Calculated properties

At the DFT (PBEsol) level, Al6PAs4Sb (space group Pmm2) shows a Hill shear modulus of 37.81 GPa, a polycrystalline Young's modulus (Hill) of 96.27 GPa, an isotropic Poisson ratio (VRH) of 0.273, an empirical Vickers hardness estimate of 5.709 GPa and a polycrystalline longitudinal elastic wave velocity v_l of 5.782 km/s.